Calculated properties

r2SCAN run on largely disordered HfRu/amorphous ZrO₂ interface (remark: a learned potential made the glass) finished: electrode work function (WF) after interface cleavage = 3.638 eV, unrelaxed work of separation = 4.623 J/m²